DFT results

- InGaZnO$_4$ (amorphous, low density, 4.75 g/cm³), Zn atom (bonded to 4 O; 3.23 Å from the defect) at an O vacancy holding one H (charge +1; as H on metal; the missing O was bonded to 2 In and 1 Ga; nearest metals Ga at 1.8 Å, In at 2.3 Å, In at 2.4 Å, Ga at 3.3 Å and Zn at 3.4 Å): DFT-r2SCAN (remark: such values missed their lab check; a learned potential made the glass) nuclear quadrupole coupling constant C_Q of ⁶⁷Zn 21.4 MHz, η (EFG) 0.60